Simulation summary

- ditantalum nitride (Ta₂N) (P3̄1m, No. 162), Co diffusing by the vacancy mechanism, substitutional on the Ta site, paired with V_Ta: optB86b-vdW on r²SCAN geometries (remark: not checked against measurements) Eb(solute–vacancy), with Eb > 0 for attraction 0.45 eV
- titanium carbide (TiC) (Fm3̄m, No. 225), Zn diffusing by the vacancy mechanism, substitutional on the C site, paired with V_C: RPBE on r²SCAN geometries (remark: not checked against measurements) Eb(solute–vacancy), with Eb > 0 for attraction 0.10 eV
- copper dialuminide (CuAl₂) (I4/mcm, No. 140), Fe diffusing by the vacancy mechanism, substitutional on the Al site, paired with V_Al: RPBE on r²SCAN geometries (remark: not checked against measurements) Eb(solute–vacancy), with Eb > 0 for attraction 0.07 eV
- tantalum nitride (TaN) (P6̄m2, No. 187), Ni diffusing by the vacancy mechanism, substitutional on the Ta site, paired with V_Ta: optB86b-vdW on r²SCAN geometries (remark: not checked against measurements) Eb(solute–vacancy), with Eb > 0 for attraction 0.41 eV
- pentatitanium trisilicide (Ti₅Si₃) (P6₃/mcm, No. 193), Na diffusing by the vacancy mechanism, substitutional on the Ti site, paired with V_Ti: PBEsol on r²SCAN geometries (remark: not checked against measurements) Eb(solute–vacancy), with Eb > 0 for attraction 0.19 eV
- cobalt disilicide (CoSi₂) (Fm3̄m, No. 225), Sn diffusing by the vacancy mechanism, substitutional on the Si site, paired with V_Si: optB86b-vdW on r²SCAN geometries (remark: not checked against measurements; a structure wasn't relaxed in its final electronic state; the host rearranges differently round the pair and the lone vacancy) Eb(solute–vacancy), with Eb > 0 for attraction 0.24 eV
- Ti (P63/mmc), W migration by the vacancy mechanism, on Ti's site, paired with a vacancy of Ti: RPBE on r²SCAN geometries (remark: not checked against measurements) Eb(solute–vacancy), with Eb > 0 for attraction 0.11 eV
- tungsten disilicide (WSi₂) (I4/mmm, No. 139), Cu diffusing by the vacancy mechanism, substitutional on the W site, paired with V_W: optB86b-vdW on r²SCAN geometries (remark: not checked against measurements; may not be converged with the cell's size) Eb(solute–vacancy), with Eb > 0 for attraction 0.31 eV